DFT results

crystal	system	functional	longest C–F bond in the adsorbed species [Å]
Al(hfac) adsorbed on Ir(111)	hfac: hexafluoroacetylacetonate	rev-vdW-DF2	1.37